## TaNb3N4 [P-6]
r2SCAN results
calculated electronic band gap: 0.00 eV